Computed values

When Na<sub>Al</sub> in tetragonal Al1 Ga1 Sb2 (space group P-4m2) (atomically ordered alloy) is calculated with r²SCAN+rVV10, the nearest-neighbour Na–Sb distance, charge state 0 is 2.83 Å and the Na dopant offset from the lattice site at q = 0 is 0.61 Å.